Calculated properties

r2SCAN-D4/SMD//B3LYP-D4 with no outer waters run on reaction [Fe(CH₂N₅)(H₂O)₅]⁺ + CH₂N₅⁻ ⇌ [Fe(CH₂N₅)₂(H₂O)₄] + H₂O in water, ligand, in any protonation state: 5-aminotetrazolate (remark: the same calculation in ωB97M-V/SMD missed its lab check; the method's mean absolute error on like measurements is 10.1 log units) finished: log10 of the association constant at 25 °C = 4.6
ωB97M-V/SMD//B3LYP-D4 with no outer waters run on C₆H₅N₃ binding to [Cu(C₆H₅N₃)(H₂O)₅]²⁺ in water (giving [Cu(C₆H₅N₃)₂(H₂O)₄]²⁺ + H₂O), ligand, in any protonation state: benzotriazole (remark: this method missed its lab check; the method's mean absolute error on like measurements is 9.3 log units; a structure keeps a stray imaginary mode) finished: log10 of the association constant at 25 °C = 2.1, ΔG° of reaction at 25 °C = -12.0 kJ mol⁻¹